DFT results

| Formula | Symmetry | Theory | Energy separation to the next conduction band at the CBM [eV] | Closest approach in energy of the top valence band to the next lower band around the VBM [eV] | Hole effective mass in the lightest direction [m₀] | mh* along the heaviest direction [m₀] | Absolute VBM offset between spin channels [eV] | Energy separation between the highest and second-highest valence bands at the VBM k-point [eV] |
|---|---|---|---|---|---|---|---|---|
| Sr2AlSbO6 | Fm-3m | r2SCAN+rVV10 | 2.86 | 0.00 | 1.69 | 1.69 | 0.00 | 0.00 |
| Ba2CdGe2O7 | P-421m | r2SCAN+rVV10 | 2.30 | 0.00 | 2.78 | 5.98 | 0.00 | 0.19 |